DFT results

Ge2 Sb2 Se5 (Cm) / revTPSS (remark: doubtful: it includes the strain energy of another functional's geometry) / formation energy: -0.24 eV per atom
PI3 (phosphorus triiodide) (R-3), -1% uniaxial deformation along [1-100] / DFT (LDA) (remark: doubtful: this method may have relaxed the cell to another structure than the given one) / energy relative to the unstrained cell: 0.440 meV/atom / uniaxial stress, positive in tension: -0.426 GPa
Pt1 S2 Se2 W1 (P2/m) / rVV10 / density: 7.796 g/cm³ / mean distance to the nearest neighbour: 2.497 Å / lattice constant a: 5.610 Å / lattice constant b: 3.499 Å / lattice constant c: 6.521 Å / β of the conventional cell: 90.16 °
Co2 Cu1 Fe1 Ni4 (Pmm2) / DFT-PBEsol / lattice constant a: 3.497 Å / lattice constant b: 3.518 Å / lattice constant c: 6.877 Å / density: 9.262 g/cm³ / mean distance to the nearest neighbour: 2.440 Å
Co6 Pb3 Si3 Ti1 (P3m1) / PET-OMat-S (machine-learned potential) / shear modulus (Hill average): 37.92 GPa / Young's modulus (Hill average): 104.5 GPa / elastic constant C11: 177.3 GPa / elastic constant C12: 119.6 GPa / elastic constant C13: 97.97 GPa / elastic constant C33: 318.1 GPa
O6 Pb2 Sn1 Ti1 (P4/mmm) / DFT-PBE / elastic constant C33: 260.2 GPa / elastic constant C44: 85.10 GPa
ZnSiN2 (P3m1), +2.4% biaxial strain in the (0001) plane / PET-OMat-S (machine-learned potential) / energy relative to the unstrained cell: 13.84 meV/atom / mean in-plane stress, positive in tension: 8.493 GPa
RhPt2 (P-3m1) / DFT-PBEsol / formation energy: 0.00 eV per atom
Ti2TaAl5 (Pmm2) / revTPSS (remark: doubtful: it includes the strain energy of another functional's geometry) / formation energy: -0.36 eV per atom
K4Na4SiGe3As8 (C2), -3.6% biaxial strain in the (001) plane, other dimensions held / PBEsol+D3 (remark: doubtful) / hole mass (harmonic mean over directions): 1.075 m_e
beta-Si3N4 (P63/m), +1% uniaxial strain along [0001] / DFT-PBEsol / mean transverse strain: -0.188 %
As2Se3 (arsenic triselenide) (C2/m), +1% uniaxial deformation along [001] / DFT (LDA) / mean electron effective mass: 0.21 electron masses [observed: unstrained As2Se3 (phase not stated): electron mass = 0.36 m_e]
Li4CaCdSi2 (R-3m) / SevenNet-0 (machine-learned potential) / formation energy: -0.24 eV per atom
SiC2 (silicon dicarbide) (P-3m1) / HSE06@PBE / theoretical smallest direct gap: 3.089 eV
Zn2PbGeO6 (R3) / DFT-PBE / lowest optical phonon at the zone centre (negative if imaginary): 101.4 cm⁻¹
Ag1 Ba2 Sb1 (Fm-3m) / SevenNet-l3i5 (machine-learned potential) / lowest optical phonon at the zone centre (negative if imaginary): 55.28 cm⁻¹